DFT results

We ran DFT (r2SCAN) on MoV2HfO6 in R3 (remark: doubtful; without LO-TO splitting) and found that its top zone-centre optical mode is 676 cm⁻¹. We ran r2SCAN+D4 on LiBa2O2Br in R-3m (fixed Sr2LiO2Br cell) (remark: without LO-TO splitting) and found that its top zone-centre optical mode is 1003 cm⁻¹. When HgCs2SiSe4 in I-42m is calculated with DFT (r2SCAN) (remark: without LO-TO splitting), the top zone-centre optical mode is 397 cm⁻¹. When InGaAlBSb4 in I-4 is calculated with DFT (r2SCAN) (remark: without LO-TO splitting), the top zone-centre optical mode is 500 cm⁻¹.